DFT results

rhombohedral Au2Ag3 (R-3m, rhombohedral) by DFT-LDA → elastic stiffness c33 239.7 GPa, elastic stiffness c44 34.51 GPa, Voigt-Reuss-Hill Poisson ratio ν_VRH 0.398, v_L (polycrystal) 3.747 km/s, S-wave velocity of the polycrystalline material 1.540 km/s, Debye temperature (elastic) 204.3 K
trigonal ordered In0.625Ga0.375Se0.75S0.25 (P3m1, trigonal) by rVV10 → elastic stiffness c33 40.51 GPa, elastic stiffness c44 7.97 GPa, Voigt-Reuss-Hill Poisson ratio ν_VRH 0.286
tetragonal Nb2IrRh (P4/mmm, tetragonal) by HSE06 hybrid DFT → elastic stiffness c33 456.9 GPa, elastic stiffness c44 122.4 GPa, Voigt-Reuss-Hill Poisson ratio ν_VRH 0.335
tetragonal La2CoPdC (P4/mmm, tetragonal) by r2SCAN meta-GGA → elastic stiffness c33 296.9 GPa, elastic stiffness c44 14.00 GPa, Voigt-Reuss-Hill Poisson ratio ν_VRH 0.340
rhombohedral Co4ZnGa3 (R-3m, rhombohedral) by r2SCAN meta-GGA → elastic stiffness c33 379.4 GPa, elastic stiffness c44 92.71 GPa, Voigt-Reuss-Hill Poisson ratio ν_VRH 0.277, v_L (polycrystal) 6.050 km/s, S-wave velocity of the polycrystalline material 3.360 km/s, Debye temperature (elastic) 494.3 K
MoPt3Ni3 (P63/m) by GGA-PBEsol → elastic stiffness c33 410.6 GPa, elastic stiffness c44 61.21 GPa, Voigt-Reuss-Hill Poisson ratio ν_VRH 0.372, v_L (polycrystal) 4.857 km/s, S-wave velocity of the polycrystalline material 2.195 km/s, Debye temperature (elastic) 312.4 K
hexagonal Mg3La3Pd2In (P-62m, hexagonal) by GGA-PBEsol → elastic stiffness c33 98.13 GPa, elastic stiffness c44 34.11 GPa, Voigt-Reuss-Hill Poisson ratio ν_VRH 0.316, v_L (polycrystal) 3.859 km/s, S-wave velocity of the polycrystalline material 2.002 km/s, Debye temperature (elastic) 230.3 K
rhombohedral La2PbI2 (R-3m, rhombohedral) by rVV10 → elastic stiffness c33 31.26 GPa, elastic stiffness c44 11.47 GPa, Voigt-Reuss-Hill Poisson ratio ν_VRH 0.282
trigonal Sc9Al3O2 (P-3m1, trigonal) by GGA-PBEsol → elastic stiffness c33 177.4 GPa, elastic stiffness c44 52.37 GPa, Voigt-Reuss-Hill Poisson ratio ν_VRH 0.243
tetragonal Nb2VAu (P4/mmm, tetragonal) by GGA-PBEsol → elastic stiffness c33 217.9 GPa, elastic stiffness c44 35.40 GPa, Voigt-Reuss-Hill Poisson ratio ν_VRH 0.403
tetragonal YCuBC (P4/nmm, tetragonal) by GGA-PBEsol → elastic stiffness c33 267.4 GPa, elastic stiffness c44 74.43 GPa, Voigt-Reuss-Hill Poisson ratio ν_VRH 0.255, v_L (polycrystal) 6.685 km/s, S-wave velocity of the polycrystalline material 3.835 km/s, Debye temperature (elastic) 550.2 K
rhombohedral Y3In3ZrTe8 (R-3m, rhombohedral) by GGA-PBEsol → elastic stiffness c33 49.86 GPa, elastic stiffness c44 28.40 GPa, Voigt-Reuss-Hill Poisson ratio ν_VRH 0.189